Computed values

Q: What does derived from G0W0 from HSE06 give for ZnBaPH (P4/nmm)?
A: The widening of HSE06's gap by G0W0 is 0.41 eV.